DFT results

PF3(a) → PF2(a) + F(a) on CoAl(110)-Al/Co | rev-vdW-DF2 (remark: this method missed its lab check) | activation barrier from the adsorbed reactant 0.81 eV | energy of the transition state relative to the gas-phase reactant -1.13 eV
gaseous SnMe3, name: trimethyltin | ωB97M-V//ωB97X-D3(BJ) | Sn 5p share of the extra electron's orbital in the relaxed anion 53 % | Sn 5s share of the extra electron's orbital in the relaxed anion 22 % | C 2p share of the extra electron's orbital in the relaxed anion 13 % | H 1s share of the extra electron's orbital in the relaxed anion 6 % | root-mean-square radius of the extra electron's orbital in the relaxed anion 2.1 Å
isolated neutral Rb–Tc atom pair, lowest state found, V(r)/(Z_1Z_2e²/4πε_0r) | scalar-relativistic r2SCAN (remark: not checked against measurements; r2SCAN's free Tc atom has a configuration that isn't the lowest in CCSD(T)) | screening function (2.8 Å apart) -6.59e-05
amorphous multicomponent oxide with In, Ga and Zn cations in a mole ratio of 2:1:1, O atom (bonded to 2 In, 1 Ga and 1 Zn at 1.88 to 2.21 Å), sample 4, generated by quenching, no defect introduced | r2SCAN meta-GGA (remark: such values missed their lab check; a learned potential made the glass) | quadrupole coupling C_Q of ¹⁷O 3.13 MHz | field-gradient asymmetry η 0.33
monoclinic HfO2 in P21/c, interstitial N, charge +1 | r2SCAN meta-GGA | Bader charge of Hf (one atom 3.5 Å from the defect's centre) 2.65 e | Bader charge of O (one atom 3.9 Å from the defect's centre) -1.35 e | Bader charge of O (one atom 4.8 Å from the defect's centre) -1.34 e
isolated neutral H–Ba atom pair, lowest potential curve found, separated-atom asymptote set to zero | scalar-relativistic Hartree-Fock (remark: not checked against measurements) | interaction energy (0.25 Å apart) 749.8 eV | interaction energy (0.3 Å apart) 506.5 eV | interaction energy (0.35 Å apart) 355.3 eV | interaction energy (0.4 Å apart) 259.7 eV | interaction energy (0.45 Å apart) 196.5 eV | interaction energy (0.5 Å apart) 152.5 eV
gaseous Hf(NMe2), name: (dimethylamido)hafnium | ωB97X-D3(BJ) | Hirshfeld charge on the Hf atom 0.15 e | Hirshfeld charge on the dimethylamido ligand -0.15 e | Hirshfeld spin population on the Hf atom 0.98 | Hirshfeld spin population on the dimethylamido ligand 0.02
*SiClI3 → *SiClI2 + *I on C54-TiSi2(111) (Si-terminated) | harmonic transition-state theory on rev-vdW-DF2 (remark: this method missed its lab check on barriers) | log10 of the forward rate constant in s⁻¹ (200 °C) 11.6 | log10 of the forward rate constant in s⁻¹ (300 °C) 11.9 | log10 of the forward rate constant in s⁻¹ (400 °C) 12.0 | log10 of the backward rate constant in s⁻¹ (300 °C, per site at unit coverages) 0.8 | log10 of the reaction probability per collision from the gas (300 °C) -0.1
AlHCl(a) → AlH(a) + Cl(a) on IrAl(110)-Al/Ir | r2SCAN+rVV10//rev-vdW-DF2 (remark: this method puts whole depositions too far uphill; a bond is so stretched that an adsorbate may be little more than its pieces) | reaction energy (each species adsorbed separately) 1.15 eV
gas-phase DEA reaction OsF4 + e⁻ → OsF3⁻ + F | r2SCAN-D4//ωB97X-D3(BJ) (remark: not checked against measurements; a ground state's spin is unsure) | thermochemical threshold energy at 0 K 2.04 eV
RuO2 adsorbed on Al-terminated RuAl(100) | detailed balance with unit sticking on r2SCAN+rVV10//rev-vdW-DF2 (remark: the same calculation in rev-vdW-DF2 missed its lab check on binding energies) | log10 of the desorption rate constant in s⁻¹ (200 °C) -54.1 | log10 of the desorption rate constant in s⁻¹ (300 °C) -41.6 | log10 of the desorption rate constant in s⁻¹ (400 °C) -32.9
gas-phase dissociation Mg(iPr-amd)⁺ → Mg + iPr-amd⁺ (rearranged), iPr-amd: N,N'-diisopropylacetamidinato | ωB97M-V//ωB97X-D3(BJ) (remark: not checked against measurements) | dissociation energy at 0 K 2.25 eV